crystal; symmetry; functional; result
dicobalt phosphide; Fm-3m; SevenNet-l3i5 (machine-learned potential); "isotropic shear modulus μ (Hill approximation) 68.07 GPa; E_VRH 183.0 GPa; maximum zone-centre phonon frequency ω_max of the modelled cell 401.5 cm^-1; ν (Hill average) 0.344; polycrystalline longitudinal sound velocity 6.344 km s⁻¹; polycrystalline transverse sound velocity 3.094 km s⁻¹"
CGaV3; Pm-3m; PET-OMat-S (machine-learned potential); "isotropic shear modulus μ (Hill approximation) 41.37 GPa; E_VRH 115.5 GPa; single-crystal elastic constant C11 292.5 GPa; single-crystal elastic constant C12 130.2 GPa; single-crystal elastic constant C44 25.41 GPa; ν (Hill average) 0.396"